At the r²SCAN level, an In atom (bonded to 6 O; 2.60 Å from the defect) at an O vacancy holding two H (charge +2; as one H on metal and a hydroxyl; the missing O was bonded to 2 In, 1 Ga and 1 Zn; nearest metals In at 2.0 Å, Zn at 2.1 Å, Ga at 2.3 Å, In at 2.8 Å and Zn at 3.2 Å) in amorphous-phase InGaZnO4 (remark: not checked against measurements; a learned potential made the glass; without the cell's charged background, about 0.2 eV higher per unit of positive charge; with the core hole its sign may differ) shows an initial-state In 1s binding-energy shift (relative to its element's mean in the defect-free film) of 0.37 eV and an initial-state In 1s binding-energy shift (relative to the same atom without the defect) of 0.39 eV.